MgZrRh in Pnma, no. 62
functional: r²SCAN
plasma frequency: 3.68 eV
rms Fermi velocity: 4.01 ×10⁵ m/s
resistivity times mean free path: 15.1 ×10⁻¹⁶ Ω m²
lowest plasma frequency: 3.17 eV
highest plasma frequency: 3.97 eV
resistivity times mean free path along best axis: 13.3 ×10⁻¹⁶ Ω m²

Pd7InGa2 in I4/mmm, no. 139
functional: r²SCAN
plasma frequency: 4.52 eV
rms Fermi velocity: 7.48 ×10⁵ m/s
resistivity times mean free path: 19.9 ×10⁻¹⁶ Ω m²
lowest plasma frequency: 4.18 eV
highest plasma frequency: 4.68 eV
resistivity times mean free path along best axis: 19.8 ×10⁻¹⁶ Ω m²

Sr2RhGe in R3m, no. 160
functional: r²SCAN+rVV10
plasma frequency: 4.09 eV
rms Fermi velocity: 5.30 ×10⁵ m/s
resistivity times mean free path: 16.4 ×10⁻¹⁶ Ω m²
lowest plasma frequency: 2.19 eV
highest plasma frequency: 4.76 eV
resistivity times mean free path along best axis: 12.5 ×10⁻¹⁶ Ω m²

Ti6RhGa in Amm2
functional: r²SCAN
plasma frequency: 1.45 eV
rms Fermi velocity: 1.35 ×10⁵ m/s
resistivity times mean free path: 34.3 ×10⁻¹⁶ Ω m²
lowest plasma frequency: 1.19 eV
highest plasma frequency: 1.69 eV
resistivity times mean free path along best axis: 25.0 ×10⁻¹⁶ Ω m²

Sr2AgAl3 in Cm, no. 8
functional: r²SCAN
plasma frequency: 3.48 eV
rms Fermi velocity: 4.26 ×10⁵ m/s
resistivity times mean free path: 20.0 ×10⁻¹⁶ Ω m²
lowest plasma frequency: 2.52 eV
highest plasma frequency: 4.24 eV
resistivity times mean free path along best axis: 13.9 ×10⁻¹⁶ Ω m²

Ca3Ir2Zn3 in Cmcm
functional: r²SCAN
plasma frequency: 2.99 eV
rms Fermi velocity: 4.59 ×10⁵ m/s
resistivity times mean free path: 27.7 ×10⁻¹⁶ Ω m²
lowest plasma frequency: 2.49 eV
highest plasma frequency: 3.44 eV
resistivity times mean free path along best axis: 24.4 ×10⁻¹⁶ Ω m²

Mg2RuGa3 in P6_3/mmc, no. 194
functional: r²SCAN
plasma frequency: 4.22 eV
rms Fermi velocity: 4.87 ×10⁵ m/s
resistivity times mean free path: 14.9 ×10⁻¹⁶ Ω m²
lowest plasma frequency: 3.63 eV
highest plasma frequency: 5.22 eV
resistivity times mean free path along best axis: 10.3 ×10⁻¹⁶ Ω m²

LaPtP in P-6m2, no. 187
functional: r²SCAN
plasma frequency: 2.58 eV
rms Fermi velocity: 3.60 ×10⁵ m/s
resistivity times mean free path: 32.2 ×10⁻¹⁶ Ω m²
lowest plasma frequency: 2.14 eV
highest plasma frequency: 2.77 eV
resistivity times mean free path along best axis: 29.6 ×10⁻¹⁶ Ω m²

MoN in Pm-3m
functional: r²SCAN
plasma frequency: 5.29 eV
rms Fermi velocity: 5.66 ×10⁵ m/s
resistivity times mean free path: 10.2 ×10⁻¹⁶ Ω m²

Pt3Sb2 in Ibam, no. 72
functional: r²SCAN
plasma frequency: 3.92 eV
rms Fermi velocity: 6.81 ×10⁵ m/s
resistivity times mean free path: 23.6 ×10⁻¹⁶ Ω m²
lowest plasma frequency: 3.66 eV
highest plasma frequency: 4.17 eV
resistivity times mean free path along best axis: 21.5 ×10⁻¹⁶ Ω m²

CuNiCo4S8 in F-43m, no. 216
functional: r²SCAN
plasma frequency: 1.76 eV
rms Fermi velocity: 2.08 ×10⁵ m/s
resistivity times mean free path: 36.1 ×10⁻¹⁶ Ω m²

Nb2VFe3 in R-3m, no. 166
functional: r²SCAN
plasma frequency: 2.41 eV
rms Fermi velocity: 2.28 ×10⁵ m/s
resistivity times mean free path: 21.3 ×10⁻¹⁶ Ω m²
lowest plasma frequency: 1.74 eV
highest plasma frequency: 2.68 eV
resistivity times mean free path along best axis: 18.1 ×10⁻¹⁶ Ω m²